First-principles data

Compound  System  Functional  r(Te-Si) [angstrom]  r(Te-F) [angstrom]
gaseous Te(SiMe3)F⁻  doublet, rearranged, anion of: fluoro(trimethylsilyl)tellurium  ωB97X-D3(BJ)  2.609  2.877